[ωB97M-V/C-PCM//B3LYP-D4] aqueous cleavage of the Hf-O bond in Hf(OH)3-OAl(OH)2(H2O) (cluster model of doped or mixed HfO2) by HF2⁻, 3 extra explicit H2O, [etchant] = 1 M, incoming ligand coordinates to the metal first (remark: this method missed its lab check; includes the metal's uptake of water; the metal may hold too few waters; forms with a further bridge, which can be much lower, were left out): complexation free energy at 25 °C (reactant complex minus separated reactants) = -112.5 kJ mol⁻¹, G_rel of the 1st TS (forming Hf–F bond, 25 °C, zero at separated reactants) = -71.9 kJ mol⁻¹, Gibbs free energy change ΔG on going from the separated reactants to the second TS (Hf–F bond formation) at 25 °C = -106.6 kJ mol⁻¹, Gibbs free energy of TS3 (Hf-O bond cleavage) relative to the separated reactants at 25 °C = -142.1 kJ mol⁻¹
[ωB97M-V/C-PCM//B3LYP-D4] HF2⁻-mediated Si–N bond scission in the SiCN model cluster SiF3-N(CH3)SiH3 in water, microsolvated by 3 extra waters, 1 mol/L etchant, associative route (remark: this method missed its lab check; ωB97M-V's Si-N barriers are far below those from measured etch rates): free energy of activation ΔG_act (25 °C, max. rise from reactants or any prior minimum) = 33.6 kJ mol⁻¹, log10 of the Eyring rate constant per bond (s⁻¹) at 25 °C and 1 M etchant = 6.9
[r2SCAN] amorphous indium gallium zinc oxide with an atomic ratio of In:Ga:Zn = 1:3:6, Zn atom (bonded to 4 O; 3.27 Å from the defect) at an O vacancy with one H 3.7 Å away (charge -1; as H on metal; the missing O was bonded to 1 Ga and 3 Zn; the metals nearest to the vacant site are Ga at 1.3 Å, Ga at 1.7 Å, Zn at 2.3 Å, Zn at 3.3 Å and Zn at 3.4 Å) (remark: not checked against measurements; a learned potential made the glass; metals trap two of the electrons, and in HSE06 such forms are almost never as stable as charge +1; without the cell's charged background, about 0.2 eV higher per unit of positive charge; with the core hole its sign may differ): ΔEB(Zn 1s, initial state) with respect to the pristine-film Zn average = 0.36 eV, initial-state Zn 1s core-level binding energy shift relative to the same atom in the defect-free structure = -0.34 eV
[harmonic transition-state theory on rev-vdW-DF2] reaction Sc(cyclo[C(CH2)CHCHCHCH])(MeCp)* → Sc(MeCp)* + cyclo[C(CH2)CHCHCHCH]* on Sc/Si-terminated ScSi(010) (axes c < a < b) (remark: this method missed its lab check on barriers; DFT didn't follow the whole path): log10 of the forward rate constant in s⁻¹ at 200 °C = -2.7, log10 of the forward rate constant in s⁻¹ at 300 °C = 0.2, log10 of the forward rate constant in s⁻¹ at 400 °C = 2.3, base-10 logarithm of the per-site reverse rate constant in s⁻¹ at 300 °C and unit coverages = 6.4